Q: What does r2SCAN + Landauer transport give for Ag at the Σ9 (111)/(-1-15)[1-10] asymmetric tilt grain boundary in fcc Cu (substituting for Cu, 3.01 solute atoms per nm²) (remark: this method missed its lab check on pure metals' clean boundaries; a lower structure may exist; may not be converged)?
A: The impurity-induced excess boundary resistance (resistance × area) is 0.013 fΩ m², the specific resistance is 0.156 fΩ m², the mean electron reflection probability for incidence from the (111) grain is 14.4 %, the mean electron reflection probability for incidence from the (-1-15) grain is 15.4 % and the Landauer–Büttiker conductance per unit area is 0.9556 ×10¹⁵ S/m².

Task: estimate the PBEsol + Landauer transport result for Si substituting for Al at the Σ3 (112)[1-10] symmetric tilt grain boundary in CsCl-type NiAl (1.24 solute atoms per nm²) (remark: the same calculation in r2SCAN missed its lab check on pure metals' clean boundaries; may not be converged).
Answer: impurity-induced excess boundary resistance (resistance × area) 0.024 fΩ m², specific resistance 0.304 fΩ m², average reflection probability R 24.2 % and Landauer–Büttiker conductance per unit area 0.7964 ×10¹⁵ S/m²

Q: What does PBEsol + Landauer transport give for interstitial C at the 52.2° Σ75 asymmetric GB in bcc Mo with (3 -4 0)/(2 -11 10) planes (site ranked 26 of 140 from the most stable by a learned potential, 0.67 solute atoms per nm²) (remark: the same calculation in r2SCAN missed its lab check on pure metals' clean boundaries)?
A: The impurity-induced excess boundary resistance (resistance × area) is 0.006 fΩ m², the specific resistance is 0.912 fΩ m², the mean electron reflection probability for incidence from the (3 -4 0) grain is 52.9 %, the mean electron reflection probability for incidence from the (2 -11 10) grain is 52.2 % and the Landauer–Büttiker conductance per unit area is 0.5765 ×10¹⁵ S/m².

Q: What does LDA + Landauer transport give for Co solute at the (20-21)[1-210] STGB in hcp Ru (substituting for Ru, 1.39 solute atoms per nm²) (remark: the same calculation in r2SCAN missed its lab check on pure metals' clean boundaries; what a magnetic solute adds depends strongly on the functional; the functionals differ on the solute's moment; may not be converged; its magnetic state is unsure)?
A: The impurity-induced excess boundary resistance (resistance × area) is 0.016 fΩ m², the specific resistance is 0.483 fΩ m², the average reflection probability R is 42.0 % and the Landauer–Büttiker conductance per unit area is 0.8703 ×10¹⁵ S/m².

Task: estimate the r2SCAN + Landauer transport result for interstitial C at the Σ5 (310)[001] symmetric tilt grain boundary in CsCl-type RuAl (1.18 solute atoms per nm²) (remark: this method missed its lab check on pure metals' clean boundaries; may not be converged).
Answer: impurity-induced excess boundary resistance (resistance × area) -0.27 fΩ m², specific resistance 2.12 fΩ m², average reflection probability R 73.5 % and Landauer–Büttiker conductance per unit area 0.3462 ×10¹⁵ S/m²

Q: What does r2SCAN + Landauer transport give for the O-doped Σ9 (221)[1-10] symmetric tilt grain boundary in fcc Rh (interstitial, 4.62 solute atoms per nm²) (remark: this method missed its lab check on pure metals' clean boundaries; the solute changed the boundary's structure; may not be converged)?
A: The impurity-induced excess boundary resistance (resistance × area) is 0.148 fΩ m², the specific resistance is 0.552 fΩ m², the average reflection probability R is 55.5 % and the Landauer–Büttiker conductance per unit area is 1.005 ×10¹⁵ S/m².

Task: estimate the PBEsol+SOC + Landauer transport result for Sn at the Σ5 (210)[001] symmetric tilt grain boundary in fcc Ir (substituting for Ir, 1.21 solute atoms per nm²) (remark: the same calculation in r2SCAN missed its lab check on pure metals' clean boundaries; may not be converged).
Answer: impurity-induced excess boundary resistance (resistance × area) 0.069 fΩ m², specific resistance 0.565 fΩ m², average reflection probability R 52.5 % and Landauer–Büttiker conductance per unit area 0.9288 ×10¹⁵ S/m²

Q: What does PBEsol + Landauer transport give for interstitial F at the Σ9 (221)[1-10] symmetric tilt grain boundary in fluorite CoSi2 (2.36 solute atoms per nm²) (remark: the same calculation in r2SCAN missed its lab check on pure metals' clean boundaries; the solute changed the boundary's structure; may not be converged)?
A: The impurity-induced excess boundary resistance (resistance × area) is 0.070 fΩ m², the specific resistance is 1.97 fΩ m², the average reflection probability R is 61.7 % and the Landauer–Büttiker conductance per unit area is 0.3137 ×10¹⁵ S/m².